DFT results

Mo3Si5C8 (space group R3m), substitutional P impurity at the Si site (P_Si) (site 4 of 5), dopant: P, 5% by SCAN+rVV10 -> average DOS within approximately ±0.4 eV of the Fermi level 0.355 states/eV per atom
ordered Hf0.5Ti0.5Cr2 (space group F-43m), neutral Cr antisite on the Ti site (Cr_Ti), 24-atom host supercell by PBEsol -> average DOS within approximately ±0.4 eV of the Fermi level 0.742 states/eV per atom
V5P3 (space group P6_3/mcm), neutral vacancy on the vanadium sublattice (v_V) (8-fold site), 32-atom host supercell by r²SCAN+D3(BJ) -> average DOS within approximately ±0.4 eV of the Fermi level 0.839 states/eV per atom
Sc2SeS (space group P63/mmc), (11-20) surface, 7.3 Å film by r2SCAN -> average DOS within approximately ±0.4 eV of the Fermi level 0.677 states/eV per atom
Co2AlSi2 (space group P-3m1) by N12 -> average DOS within approximately ±0.4 eV of the Fermi level 0.333 states/eV per atom
SrZn3Ga9 (space group P-1), neutral vacancy on the Ga sublattice (V_Ga) (12-fold site), 26-atom host supercell by r²SCAN+SOC (remark: doubtful: a label or description may not fit the structure that was computed) -> average DOS within approximately ±0.4 eV of the Fermi level 0.341 states/eV per atom
Y2Ge2Bi (space group P4/mbm), substitutional Sn impurity at the Bi site (Sn_Bi), 1/6 substitution by r2SCAN -> average DOS within approximately ±0.4 eV of the Fermi level 0.471 states/eV per atom
Li8TaO6 (space group R-3) by LDA -> average DOS within approximately ±0.4 eV of the Fermi level 0.360 states/eV per atom
PtCu6 (space group R-3) by PBEsol -> average DOS within approximately ±0.4 eV of the Fermi level 0.332 states/eV per atom
NbSe2 (space group P6_3/mmc), substitutional Pd impurity at the Nb site (Pd_Nb) (site 2 of 2), 1/16 substitution by OFR2 (remark: doubtful: the cells may differ in a second way, such as a distortion that only some of them made, so their differences needn't come from the stated change) -> average DOS within approximately ±0.4 eV of the Fermi level 0.515 states/eV per atom
Ir3RhAl4 (space group I4/mmm), Zn substituting for Al, 1 in 16 by SG4 -> average DOS within approximately ±0.4 eV of the Fermi level 0.239 states/eV per atom
Ta2PdS6 (space group C2/m) by HSE06+D3(BJ) -> average DOS within approximately ±0.4 eV of the Fermi level 0.046 states/eV per atom
TiSTe (space group P2/m) by HSEsol -> average DOS within approximately ±0.4 eV of the Fermi level 0.205 states/eV per atom
Co3Si (space group I4/mmm) by rVV10 -> average DOS within approximately ±0.4 eV of the Fermi level 1.322 states/eV per atom, near-EF spin polarization -17.88 %, largest atomic spin magnetic moment 1.141 Bohr magnetons
La4Pt3Zn (space group Pmm2), neutral vacancy on the Pt sublattice (V_Pt) (site 3 of 3), 32-atom host supercell by HSE06 -> average DOS within approximately ±0.4 eV of the Fermi level 0.693 states/eV per atom
Hf2VS4Te2, sheet by HSE06 -> average DOS within approximately ±0.4 eV of the Fermi level 0.192 states/eV per atom, near-EF spin polarization 41.57 %, largest atomic spin magnetic moment 1.776 Bohr magnetons